When the largely disordered La₃Ru–a-ZrO₂ interface, interfacial oxygen 2 nm⁻² is calculated with r2SCAN (remark: a learned potential made the glass; this method failed its lab check), the effective work function is 3.558 eV.
We ran r2SCAN on the Ba₃Zr–a-HfO₂ interface (remark: a learned potential made the glass; this method failed a lab check: effective work function on HfO₂) and found that its effective work function is 3.256 eV.